Formula & Space group & Case & Method & Remark & Result \\
\hline
CsAuZnTe2 & Cmme & Hg substituting for Au, 12.5% Hg & PBEsol & - & calculated largest spacing between adjacent energy levels near the Fermi level 0.670 eV; calculated HOMO-LUMO gap 0.095 eV \\
AlMgY$_{4}$Zn$_{2}$ & R$\bar{3}$m & (10$\bar{1}$0) surface, thickness t = 7.3 Å & HSEsol & - & vacuum work function 3.37 eV \\
ordered Mg$_{2.5}$Zn$_{0.5}$Ga$_{2}$ & P4/mmm & (110) surface, thickness t = 7.0 Å & HSE06 & doubtful: the cells may differ in a second way, such as a distortion that only some of them made, so their differences needn't come from the stated change & vacuum work function 4.01 eV \\
AgHf$_{2}$NZr & P2/m & As dopant on a N site, site fraction 1/6 & TM & doubtful: it includes the strain energy of another functional's geometry & substitution energy E$_{sub}$ 5.52 eV \\